CoPtAl$_2$ in P2/m, #10, +0.75% shear strain between [100] and [010] by DFT-PBEsol => mean distance to the nearest neighbour 2.505 Å, shortest distance from Al to its first shell of neighbours 2.480 Å, longest distance from Al to its first shell of neighbours 3.046 Å
Pb$_2$SiGeO$_8$ in Pm, #6, on the lattice of Sn2SiGeO8 by DFT-PBE => mean distance to the nearest neighbour 1.909 Å, mean distance from the Pb site to its 6 nearest neighbours 2.112 Å
alpha-Si$_3$N$_4$, -1.5% biaxial strain in the (10-10) plane, other dimensions held by DFT-PBEsol => mean distance to the nearest neighbour 1.715 Å, shortest distance from Si to its first shell of neighbours 1.706 Å, longest distance from Si to its first shell of neighbours 1.737 Å
NbIrGe in Pnma, #62, +1.5% biaxial strain in the (001) plane, other dimensions held by DFT-PBE => mean distance to the nearest neighbour 2.570 Å, shortest distance from Ge to its first shell of neighbours 2.488 Å, longest distance from Ge to its first shell of neighbours 2.862 Å
trigonal Se in P3221, +6.75% shear strain between [1-100] and [0001] by PBE+D3(BJ) => mean distance to the nearest neighbour 2.439 Å, shortest distance from Se to its first shell of neighbours 2.435 Å, longest distance from Se to its first shell of neighbours 2.448 Å
GeBiInTe$_4$, 2D slab, -0.5% biaxial strain in its plane by DFT-PBE => mean distance to the nearest neighbour 2.990 Å, height between the outermost atoms 10.80 Å, shortest distance from Ge to its first shell of neighbours 3.004 Å, longest distance from Ge to its first shell of neighbours 3.005 Å
ThGeSe in I4/mmm, #139, on the lattice of ThGeTe by DFT-PBEsol => mean distance to the nearest neighbour 3.057 Å, mean distance from the Se site to its 9 nearest neighbours 3.413 Å
Bi3O4, sheet by DFT (LDA) => mean distance to the nearest neighbour 2.344 Å, height between the outermost atoms 7.560 Å, lattice constant a 3.646 Å, mean distance from the O site to its first shell of neighbours 2.473 Å
PdAuSn$_8$ in C222, #21, +1.6% biaxial strain in the (010) plane, other dimensions held by DFT-PBEsol => mean distance to the nearest neighbour 2.813 Å, shortest distance from Sn to its first shell of neighbours 2.801 Å, longest distance from Sn to its first shell of neighbours 3.072 Å
Ta$_2$O$_5$ in Pmm2, #25, +2% biaxial strain in the (001) plane, other dimensions held by DFT-PBE => mean distance to the nearest neighbour 1.966 Å, shortest distance from O to its first shell of neighbours 1.931 Å, longest distance from O to its first shell of neighbours 2.162 Å
Sr$_2$MnCoO$_6$ in P4/mmm, #123, -3% uniaxial strain along [110], other dimensions held by DFT-PBEsol => mean distance to the nearest neighbour 2.013 Å, shortest distance from Co to its first shell of neighbours 1.851 Å, longest distance from Co to its first shell of neighbours 1.925 Å
MgCl$_2$ in R$\bar{3}$m, #166, on the lattice of FeCl2 by rev-vdW-DF2 => mean distance to the nearest neighbour 2.461 Å, mean distance from the Mg site to its 6 nearest neighbours 2.461 Å
wurtzite InP in P63mc, +3.6% uniaxial strain along [0001], other dimensions held by DFT-PBEsol => mean distance to the nearest neighbour 2.566 Å, shortest distance from P to its first shell of neighbours 2.566 Å, longest distance from P to its first shell of neighbours 2.609 Å
InGa$_5$P$_6$ in Cm, #8, +1.2% shear strain between [100] and [001] by DFT-PBE => mean distance to the nearest neighbour 2.394 Å, shortest distance from In to its first shell of neighbours 2.512 Å, longest distance from In to its first shell of neighbours 2.549 Å
L10 NiZn in P4/mmm, -2.4% biaxial strain in the (001) plane, other dimensions held by DFT-PBE => mean distance to the nearest neighbour 2.491 Å, shortest distance from Zn to its first shell of neighbours 2.491 Å, longest distance from Zn to its first shell of neighbours 2.651 Å
Hf$_3$NbO$_8$ in P$\bar{4}$m2, #115, +1.6% biaxial strain in the (110) plane, other dimensions held by DFT-r2SCAN => mean distance to the nearest neighbour 2.048 Å, shortest distance from Nb to its first shell of neighbours 2.036 Å, longest distance from Nb to its first shell of neighbours 2.036 Å
Hg$_6$S$_2$SeTe$_3$ in Cm, #8, on the lattice of Cd6S2SeTe3 by DFT (LDA) => mean distance to the nearest neighbour 2.597 Å, mean distance from the Hg site to its 4 nearest neighbours 2.664 Å
cubic RbCuF$_3$, on the lattice of RbFeF3 by DFT-PBEsol => mean distance to the nearest neighbour 2.239 Å, mean distance from the Cu site to its 6 nearest neighbours 2.067 Å
TlInSb2 in P4/mmm, on the lattice of TlInBi2 by DFT-PBEsol => mean distance to the nearest neighbour 3.143 Å, mean distance from the Sb site to its 14 nearest neighbours 3.604 Å
ordered Hf$_{0.25}$Zr$_{0.75}$O$_2$ in Pmm2, #25, -2.4% uniaxial strain along [010], other dimensions held by DFT-PBEsol => mean distance to the nearest neighbour 2.058 Å, shortest distance from O to its first shell of neighbours 2.044 Å, longest distance from O to its first shell of neighbours 2.587 Å
ordered Ge$_{0.25}$Si$_{0.75}$ in P$\bar{4}$m2, #115, +3% biaxial strain in the (100) plane, other dimensions held by DFT-PBE => mean distance to the nearest neighbour 2.431 Å, shortest distance from Ge to its first shell of neighbours 2.456 Å, longest distance from Ge to its first shell of neighbours 2.482 Å
Hf$_3$Mo$_3$C$_2$N$_4$ in P3m1, #156, +1.5% biaxial strain in the (11-20) plane, other dimensions held by DFT (LDA) => mean distance to the nearest neighbour 2.218 Å, shortest distance from C to its first shell of neighbours 2.182 Å, longest distance from C to its first shell of neighbours 2.327 Å
SnO$_2$, 2D slab by DFT-PBEsol => mean distance to the nearest neighbour 2.100 Å, height between the outermost atoms 2.011 Å, lattice constant a 3.192 Å, mean distance from the O site to its 3 nearest neighbours 2.100 Å
In$_2$GaS$_3$, 2D slab by DFT-PBEsol => mean distance to the nearest neighbour 2.422 Å, height between the outermost atoms 5.316 Å, lattice constant a 3.741 Å, lattice constant b 19.51 Å, mean distance from the S site to its 3 nearest neighbours 2.455 Å
Li$_2$TaNbO$_6$ in R$\bar{3}$, #148, +2.4% uniaxial strain along [0001], other dimensions held by DFT (LDA) => mean distance to the nearest neighbour 1.975 Å, shortest distance from Nb to its first shell of neighbours 1.977 Å, longest distance from Nb to its first shell of neighbours 1.977 Å
ZrTi$_2$N$_3$ in I4/mmm, #139, -4.5% uniaxial strain along [100], other dimensions held by DFT-PBEsol => mean distance to the nearest neighbour 2.070 Å, shortest distance from Zr to its first shell of neighbours 2.128 Å, longest distance from Zr to its first shell of neighbours 2.211 Å
ordered Zr$_{0.25}$Ti$_{0.75}$S$_2$, 2D slab by DFT-PBE => mean distance to the nearest neighbour 2.440 Å, height between the outermost atoms 2.917 Å, lattice constant a 3.494 Å, lattice constant b 12.06 Å, mean distance from the Ti site to its 6 nearest neighbours 2.442 Å
CsGaO2 in P4/mmm, on the lattice of TlGaO2 by rev-vdW-DF2 => mean distance to the nearest neighbour 2.210 Å, mean distance from the Cs site to its 4 nearest neighbours 3.183 Å
Au3Cd2 in C2/m, +1% uniaxial strain along [010], other dimensions held by DFT-PBEsol => mean distance to the nearest neighbour 2.882 Å, shortest distance from Cd to its first shell of neighbours 2.878 Å, longest distance from Cd to its first shell of neighbours 3.039 Å
RuO$_4$ in C2/c, #15, +1.5% biaxial strain in the (100) plane, other dimensions held by r2SCAN+D3(BJ) => mean distance to the nearest neighbour 1.689 Å, shortest distance from Ru to its first shell of neighbours 1.688 Å, longest distance from Ru to its first shell of neighbours 1.689 Å
TaNb$_2$C$_3$ in Cmmm, #65, on the lattice of TaNb2N3 by DFT-PBEsol => mean distance to the nearest neighbour 2.182 Å, mean distance from the C site to its 6 nearest neighbours 2.189 Å
Ge$_3$S$_5$Te, 2D slab, on the lattice of Hf3S5Te by DFT-PBE => mean distance to the nearest neighbour 2.498 Å, height between the outermost atoms 3.168 Å, mean distance from the Ge site to its first shell of neighbours 2.507 Å